DFT results

Y3AlO [Pm-3m] by r²SCAN -> volume 21 A^3/atom
B₆MgNb₂ [P6/mmm] by r²SCAN -> volume 9 A^3/atom